Computed values

formula  system  functional  remark  result
shorted metal-ferroelectric-metal structure of Pca2_1 ZrO₂(001) with Pd(111) as top and bottom electrodes  8 cation planes thick, fcc Pd strained to fit the film, abrupt single-domain model, polarization counted from cubic fluorite, planes counted from the interface that the polarization points away from  r2SCAN+rVV10  not checked against measurements; the electrode is strained by up to 5.9%  Fermi-level density of states of cation layer 7 0.0071 per eV per cation; Fermi-level density of states of cation layer 8 0.036 per eV per cation
wurtzite Al₀.₆₇Sc₀.₃₃N(0001) film sandwiched between Si-terminated NiSi₂(111) electrodes under short-circuit conditions  8 cation planes thick, ordered alloy with zigzag chains of the rarer cation, fluorite-type NiSi2 strained to fit the film, abrupt single-domain model, polarized from bottom to top, with one N vacancy in the outermost layer at the bottom interface, one per 83 Å², neutral cell, planes counted from the interface that the polarization points away from  r2SCAN+rVV10  not checked against measurements  Fermi-level density of states of cation layer 7 0.0036 per eV per cation; Fermi-level density of states of cation layer 8 0.023 per eV per cation
wurtzite-phase Al₀.₆₇Sc₀.₃₃N(0001) capacitor with RuO₂-terminated SrRuO₃(001) top and bottom electrodes shorted together  8 cation planes thick, ordered alloy with zigzag chains of the rarer cation, cubic perovskite SrRuO3 strained to fit the film, single domain, planes counted from the interface that the polarization points away from  r2SCAN+rVV10  not checked against measurements; the electrode is strained by up to 6.2%; an electrode reconstructed; an interface reacted  Fermi-level density of states of cation layer 7 0.0024 per eV per cation; Fermi-level density of states of cation layer 8 0.016 per eV per cation
NbN/o-Hf₀.₅Zr₀.₅O₂/NbN stack in short circuit ((001)-oriented Pca2_1 film, Nb-terminated (111) electrodes)  8 cation planes thick, ordered alloy, rock-salt NbN strained to fit the film, abrupt single-domain model, polarization counted from cubic fluorite, planes counted from the interface that the polarization points away from  r2SCAN+rVV10  not checked against measurements; an electrode reconstructed  Fermi-level density of states of cation layer 7 0.040 per eV per cation; Fermi-level density of states of cation layer 8 0.16 per eV per cation
a shorted capacitor of polar (Pca21) Hf0.5Zr0.5O2 (001) between W(110) electrodes  8 cation planes thick, ordered alloy, bcc W strained to fit the film, abrupt single-domain model, polarization counted from cubic fluorite, with 1/2 O added and 1/2 H added for each outermost cation at its top interface, polarized toward the top interface, planes counted from the interface that the polarization points away from  r2SCAN+rVV10  not checked against measurements  Fermi-level density of states of cation layer 7 0.0050 per eV per cation; Fermi-level density of states of cation layer 8 0.071 per eV per cation
ZrB₂/o-HfO₂/ZrB₂ stack in short circuit ((001)-oriented Pca2_1 film, B-terminated (0001) electrodes)  8 cation layers thick, AlB₂-type ZrB₂ strained to match the film, single domain with abrupt interfaces, polarization relative to cubic fluorite, layers numbered along the polarization direction  r2SCAN+rVV10  not checked against measurements  Fermi-level density of states of cation layer 7 0.0027 per eV per cation; Fermi-level density of states of cation layer 8 0.065 per eV per cation
wurtzite Al₀.₇₅Sc₀.₂₅N(0001) film sandwiched between N-terminated ZrN(111) electrodes under short-circuit conditions  8 cation planes thick, ordered alloy with zigzag chains of the rarer cation, rock-salt ZrN strained to fit the film, single domain, planes counted from the interface that the polarization points away from  r2SCAN+rVV10  not checked against measurements; an electrode reconstructed; an interface reacted  Fermi-level density of states of cation layer 7 0.00048 per eV per cation; Fermi-level density of states of cation layer 8 0.0034 per eV per cation
MFM capacitor of tetragonal (P4mm) BaTiO₃ (001) with its Ni-terminated NiAl(001) top and bottom electrodes shorted  16 cation planes thick, ending in TiO2 below and BaO above, CsCl-type NiAl strained to fit the film, abrupt single-domain model, polarized toward the top interface, reached by spontaneous reversal from the opposite polarity, planes counted from the interface that the polarization points away from  r2SCAN+rVV10  not checked against measurements  Fermi-level density of states of cation layer 7 6.3e-05 per eV per cation; Fermi-level density of states of cation layer 8 6.6e-07 per eV per cation; Fermi-level density of states of cation layer 9 1.4e-05 per eV per cation; Fermi-level density of states of cation layer 10 2.8e-07 per eV per cation; Fermi-level density of states of cation layer 11 7.7e-05 per eV per cation; Fermi-level density of states of cation layer 12 4.9e-06 per eV per cation
tetragonal PbZr₀.₅Ti₀.₅O₃(001) film (space group P4mm) between two short-circuited VO₂-terminated SrVO₃(001) electrodes  17 cation planes thick, ending in PbO, ordered alloy, cubic perovskite SrVO3 strained to fit the film, abrupt single-domain model, planes counted from the interface that the polarization points away from  r2SCAN+rVV10  not checked against measurements  Fermi-level density of states of cation layer 7 5.9e-07 per eV per cation; Fermi-level density of states of cation layer 8 2.2e-07 per eV per cation; Fermi-level density of states of cation layer 9 2.2e-07 per eV per cation; Fermi-level density of states of cation layer 10 3.4e-06 per eV per cation; Fermi-level density of states of cation layer 11 3e-06 per eV per cation; Fermi-level density of states of cation layer 12 6.9e-05 per eV per cation
tetragonal BaTiO₃(001) film (space group P4mm) between two short-circuited RuO₂-terminated SrRuO₃(001) electrodes  film: 17 cation layers, termination: BaO, biaxial strain: -3%, electrodes: SrRuO₃ (cubic perovskite) strained to the film, model: abrupt single-domain, layer order: interface to interface in the direction of P  r2SCAN+rVV10  not checked against measurements  Fermi-level density of states of cation layer 7 1.5e-08 per eV per cation; Fermi-level density of states of cation layer 8 1.1e-07 per eV per cation; Fermi-level density of states of cation layer 9 3.7e-09 per eV per cation; Fermi-level density of states of cation layer 10 1.6e-06 per eV per cation; Fermi-level density of states of cation layer 11 6.5e-08 per eV per cation; Fermi-level density of states of cation layer 12 2.8e-05 per eV per cation
a shorted capacitor of polar (Pca21) Hf0.5Zr0.5O2 (111) between Rh(111) electrodes  8 cation planes thick, ordered alloy, fcc Rh strained to fit the film, abrupt single-domain model, polarization counted from cubic fluorite, planes counted from the interface that the polarization points away from  r2SCAN+rVV10  not checked against measurements  Fermi-level density of states of cation layer 7 0.0043 per eV per cation; Fermi-level density of states of cation layer 8 0.078 per eV per cation
shorted metal-ferroelectric-metal structure of Pca2_1 Hf₀.₅Zr₀.₅O₂(001) with Pt(110) as top and bottom electrodes  8 cation planes thick, ordered alloy, fcc Pt strained to fit the film, abrupt single-domain model, polarization counted from cubic fluorite, polarized from bottom to top, with one O moved from the film's outermost layer into the electrode at the bottom interface, one per 79 Å², neutral cell, planes counted from the interface that the polarization points away from  r2SCAN+rVV10  not checked against measurements; the electrode is strained by up to 5.7%; an electrode reconstructed; the defect is spread over several sites  Fermi-level density of states of cation layer 7 0.0031 per eV per cation; Fermi-level density of states of cation layer 8 0.040 per eV per cation
short-circuited LaNiO₃(001)/Hf₀.₅Zr₀.₅O₂(001)/LaNiO₃(001) capacitor with a polar Pca2_1 film and LaO-terminated electrodes  8 cation planes thick, ordered alloy, cubic perovskite LaNiO3 strained to fit the film, abrupt single-domain model, polarization counted from cubic fluorite, planes counted from the interface that the polarization points away from  r2SCAN+rVV10  not checked against measurements; the electrode is strained by up to 6.2%; an electrode reconstructed  Fermi-level density of states of cation layer 7 4.4e-05 per eV per cation; Fermi-level density of states of cation layer 8 0.0016 per eV per cation
metal-ferroelectric-metal stack of (001)-oriented P4mm PbTiO₃ and Pt(001) electrodes at zero bias  17 cation planes thick, ending in TiO2, fcc Pt strained to fit the film, abrupt single-domain model, with Hf in place of all the outermost cations at its top interface, polarized away from the top interface, planes counted from the interface that the polarization points away from  r2SCAN+rVV10  not checked against measurements  Fermi-level density of states of cation layer 7 1.3e-06 per eV per cation; Fermi-level density of states of cation layer 8 1.2e-07 per eV per cation; Fermi-level density of states of cation layer 9 2e-06 per eV per cation; Fermi-level density of states of cation layer 10 6.5e-07 per eV per cation; Fermi-level density of states of cation layer 11 3.6e-05 per eV per cation; Fermi-level density of states of cation layer 12 1.2e-05 per eV per cation
IrO₂/o-Hf₀.₅Zr₀.₅O₂/IrO₂ stack in short circuit ((001)-oriented Pca2_1 film, O-terminated (100) electrodes)  8 cation planes thick, ordered alloy, rutile IrO2 strained to fit the film, abrupt single-domain model, polarization counted from cubic fluorite, planes counted from the interface that the polarization points away from  r2SCAN+rVV10  not checked against measurements; the film became distorted at an interface  Fermi-level density of states of cation layer 7 0.0028 per eV per cation; Fermi-level density of states of cation layer 8 0.048 per eV per cation
wurtzite AlN(0001) capacitor with short-circuited Ir(111) electrodes  tFE = 8 cation layers, Ir (fcc) strained to the FE, abrupt interfaces, single domain, P pointing toward higher layer numbers  r2SCAN+rVV10  not checked against measurements  Fermi-level density of states of cation layer 7 0.0055 per eV per cation; Fermi-level density of states of cation layer 8 0.013 per eV per cation
wurtzite AlN(0001) film sandwiched between O-terminated IrO₂(101) electrodes under short-circuit conditions  8 cation planes thick, rutile IrO2 strained to fit the film, single domain, polarized from bottom to top, with one N moved from the film's outermost layer into the electrode at the top interface, one per 50 Å², neutral cell, planes counted from the interface that the polarization points away from  r2SCAN+rVV10  not checked against measurements; an electrode reconstructed; the vacancy moved or changed its form; the defect is spread over several sites  Fermi-level density of states of cation layer 7 0.0032 per eV per cation; Fermi-level density of states of cation layer 8 0.014 per eV per cation
a shorted capacitor of wurtzite Al0.67Sc0.33N (0001) between Ti-ended TiN(111) electrodes  8 cation planes thick, ordered alloy with zigzag chains of the rarer cation, at +2% biaxial strain, rock-salt TiN strained to fit the film, abrupt single-domain model, planes counted from the interface that the polarization points away from  r2SCAN+rVV10  not checked against measurements  Fermi-level density of states of cation layer 7 0.0069 per eV per cation; Fermi-level density of states of cation layer 8 0.022 per eV per cation
VN/o-HfO₂/VN stack in short circuit ((001)-oriented Pca2_1 film, N-terminated (111) electrodes)  8 cation layers thick, rock-salt VN strained to match the film, abrupt interfaces, single domain, polarization referenced to cubic fluorite, layers numbered from the interface the polarization points away from  r2SCAN+rVV10  not checked against measurements; an electrode reconstructed  Fermi-level density of states of cation layer 7 0.0013 per eV per cation; Fermi-level density of states of cation layer 8 0.027 per eV per cation
tetragonal PbZr₀.₅Ti₀.₅O₃(001) film (space group P4mm) between two short-circuited RuO₂-terminated SrRuO₃(001) electrodes  17 cation planes thick, ending in PbO, ordered alloy, cubic perovskite SrRuO3 strained to fit the film, abrupt single-domain model, planes counted from the interface that the polarization points away from  r2SCAN+rVV10  not checked against measurements  Fermi-level density of states of cation layer 7 4.1e-07 per eV per cation; Fermi-level density of states of cation layer 8 2.4e-07 per eV per cation; Fermi-level density of states of cation layer 9 3.1e-08 per eV per cation; Fermi-level density of states of cation layer 10 5.8e-07 per eV per cation; Fermi-level density of states of cation layer 11 5.2e-07 per eV per cation; Fermi-level density of states of cation layer 12 1.6e-05 per eV per cation
a shorted capacitor of polar (Pca21) Hf0.5Zr0.5O2 (001) between CoSi2(110) electrodes  8 cation planes thick, ordered alloy, fluorite-type CoSi2 strained to fit the film, abrupt single-domain model, polarization counted from cubic fluorite, planes counted from the interface that the polarization points away from  r2SCAN+rVV10  not checked against measurements  Fermi-level density of states of cation layer 7 0.0056 per eV per cation; Fermi-level density of states of cation layer 8 0.095 per eV per cation
wurtzite GaN(0001) film sandwiched between N-terminated ZrN(111) electrodes under short-circuit conditions  8 cation layers thick, ZrN (NaCl structure) strained to the film's in-plane lattice, single-domain state, abrupt interfaces, layer 1 on the negative bound-charge side  r2SCAN+rVV10  not checked against measurements  Fermi-level density of states of cation layer 7 0.0023 per eV per cation; Fermi-level density of states of cation layer 8 0.018 per eV per cation
a shorted capacitor of wurtzite GaN (0001) between N-ended MoN(0001) electrodes  8 cation planes thick, NiAs-type MoN strained to fit the film, abrupt single-domain model, planes counted from the interface that the polarization points away from  r2SCAN+rVV10  not checked against measurements; an electrode reconstructed  Fermi-level density of states of cation layer 7 0.0070 per eV per cation; Fermi-level density of states of cation layer 8 0.012 per eV per cation
shorted metal-ferroelectric-metal structure of Pca2_1 HfO₂(001) with Ir(111) as top and bottom electrodes  8 cation planes thick, fcc Ir strained to fit the film, abrupt single-domain model, polarization counted from cubic fluorite, planes counted from the interface that the polarization points away from  r2SCAN+rVV10  not checked against measurements; the electrode is strained by up to 6.4%  Fermi-level density of states of cation layer 7 0.0050 per eV per cation; Fermi-level density of states of cation layer 8 0.084 per eV per cation
shorted metal-ferroelectric-metal structure of Pca2_1 ZrO₂(001) with Cu(111) as top and bottom electrodes  8 cation planes thick, fcc Cu strained to fit the film, abrupt single-domain model, polarization counted from cubic fluorite, planes counted from the interface that the polarization points away from  r2SCAN+rVV10  not checked against measurements  Fermi-level density of states of cation layer 7 0.0046 per eV per cation; Fermi-level density of states of cation layer 8 0.092 per eV per cation
a shorted capacitor of wurtzite AlN (0001) between Pt(111) electrodes  8 cation planes thick, fcc Pt strained to fit the film, abrupt single-domain model, planes counted from the interface that the polarization points away from  r2SCAN+rVV10  not checked against measurements; an electrode reconstructed  Fermi-level density of states of cation layer 7 0.0049 per eV per cation; Fermi-level density of states of cation layer 8 0.0093 per eV per cation
shorted metal-ferroelectric-metal structure of Pca2_1 Hf₀.₅Zr₀.₅O₂(001) with Mo(110) as top and bottom electrodes  8 cation planes thick, ordered alloy, bcc Mo strained to fit the film, abrupt single-domain model, polarization counted from cubic fluorite, with Ti in place of all the outermost cations at its top interface, polarized toward the top interface, planes counted from the interface that the polarization points away from  r2SCAN+rVV10  not checked against measurements  Fermi-level density of states of cation layer 7 0.012 per eV per cation; Fermi-level density of states of cation layer 8 0.40 per eV per cation
tetragonal PbTiO₃(001) film (space group P4mm) between two short-circuited SrO-terminated SrRuO₃(001) electrodes  17 cation planes thick, ending in TiO2, cubic perovskite SrRuO3 strained to fit the film, abrupt single-domain model, with Zr in place of all the outermost cations at its top interface, polarized away from the top interface, planes counted from the interface that the polarization points away from  r2SCAN+rVV10  not checked against measurements  Fermi-level density of states of cation layer 7 1e-06 per eV per cation; Fermi-level density of states of cation layer 8 6.8e-06 per eV per cation; Fermi-level density of states of cation layer 9 9.7e-06 per eV per cation; Fermi-level density of states of cation layer 10 6e-05 per eV per cation; Fermi-level density of states of cation layer 11 0.00088 per eV per cation; Fermi-level density of states of cation layer 12 0.00060 per eV per cation
a shorted capacitor of polar (Pca21) Hf0.5Zr0.5O2 (001) between VN(110) electrodes  8 cation planes thick, ordered alloy, rock-salt VN strained to fit the film, single domain, polarization counted from cubic fluorite, planes counted from the interface that the polarization points away from  r2SCAN+rVV10  not checked against measurements; the electrode is strained by up to 6.4%; an electrode reconstructed; an interface reacted  Fermi-level density of states of cation layer 7 0.0045 per eV per cation; Fermi-level density of states of cation layer 8 0.059 per eV per cation
TiN/o-Hf₀.₅Zr₀.₅O₂/TiN stack in short circuit ((001)-oriented Pca2_1 film, Ti-terminated (111) electrodes)  8 cation planes thick, ordered alloy, rock-salt TiN strained to fit the film, abrupt single-domain model, polarization counted from cubic fluorite, with 1/2 O removed for each outermost cation at its top interface, polarized away from the top interface, planes counted from the interface that the polarization points away from  r2SCAN+rVV10  not checked against measurements; the film became distorted at an interface  Fermi-level density of states of cation layer 7 0.057 per eV per cation; Fermi-level density of states of cation layer 8 0.33 per eV per cation
wurtzite GaN(0001) film sandwiched between N-terminated NbN(111) electrodes under short-circuit conditions  8 cation layers thick, NbN (NaCl structure) strained to the film's in-plane lattice, single-domain state, abrupt interfaces, layer 1 on the negative bound-charge side  r2SCAN+rVV10  not checked against measurements  Fermi-level density of states of cation layer 7 0.0015 per eV per cation; Fermi-level density of states of cation layer 8 0.011 per eV per cation
a shorted capacitor of wurtzite Al0.67Sc0.33N (0001) between Pt(111) electrodes  8 cation planes thick, ordered alloy with zigzag chains of the rarer cation, fcc Pt strained to fit the film, abrupt single-domain model, with 2/3 N added for each outermost cation at its top interface, polarized toward the top interface, planes counted from the interface that the polarization points away from  r2SCAN+rVV10  not checked against measurements  Fermi-level density of states of cation layer 7 0.0018 per eV per cation; Fermi-level density of states of cation layer 8 0.010 per eV per cation